First-principles data

formula & space group & system & functional & COOH adsorption energy from a machine learning potential (structure relaxed with that potential, not DFT) [eV] & HCOO adsorption energy from a machine learning potential (structure relaxed with that potential, not DFT) [eV] & COOH adsorption energy minus HCOO adsorption energy from a machine learning potential on its own optimised structure without DFT reoptimisation [eV] \\
\hline
Fe$_{7}$Co$_{2}$ (11$\bar{2}$0) & P$\bar{3}$m1 & slab: large & learned potential, on a structure that it relaxed and DFT didn't & -1.16 & -1.63 & 0.472 \\
Ga6Fe6Ho(010) slab & Immm & slab: large & learned potential, on a structure that it relaxed and DFT didn't & -0.88 & -2.51 & 1.626 \\